Computed values

[r2SCAN] LaRh2GaP (space group P4/nmm, #129): heat of formation = -1.08 eV per atom
[r2SCAN] Mg2GeO4 (magnesium orthogermanate) (space group Imma, #74): heat of formation = -2.52 eV per atom
[r2SCAN+rVV10] K2Pb2TeS2 (space group C2/m, #12): heat of formation = -0.80 eV per atom
[r2SCAN] orthorhombic strontium hydride: heat of formation = -0.66 eV per atom [lab value: formation enthalpy -42.3 kcal/mol (distorted PbCl2 type)]